{"formula": "a free-standing (0001) film of 7 cation layers cut from wurtzite (P63mc) AlN", "case": "2×2 cell, with 3 × (OH⁻ added on the positive face and H⁺ added on the negative face), doped with 1 Lu for Al per 33 Å² cell, dopants in the outermost cation layer at the polarization's positive face", "xc": "LDA on r²SCAN+rVV10 geometries", "remark": "the same calculation in r2SCAN+rVV10 missed its lab check; includes a lasting rearrangement of the host", "segregation energy from the film's middle (negative if favorable) [eV per Lu]": -2.718}
{"formula": "unsupported 6-cation-layer Hf0.5Zr0.5O2 (001) slab cleaved from the monoclinic P21/c phase", "case": "Hf and Zr in alternate planes, 2×1 cell, bare, doped with 2 Lu for Hf and 1 O vacancy per 53 Å² cell, dopants in the outermost cation layer at the face with the lower vacuum level before doping", "xc": "LDA on r²SCAN+rVV10 geometries", "remark": "the same calculation in r2SCAN+rVV10 missed its lab check", "segregation energy from the film's middle (negative if favorable) [eV per Lu]": -0.730}
{"formula": "vacuum-separated ZrO2 (100) slab containing 6 cation planes and constructed from the non-centrosymmetric orthorhombic structure (space group Pca2_1)", "case": "polar axis c, 1×2 cell, bare, doped with 2 Lu for Zr and 1 O vacancy per 51 Å² cell, dopants in the second cation layer", "xc": "r²SCAN+rVV10", "remark": "this method missed its lab check; the doped film is only metastable; the doped film is only metastable with the dopants in the middle; includes a rearrangement of a face with the dopants in the middle", "segregation energy from the film's middle (negative if favorable) [eV per Lu]": -0.099}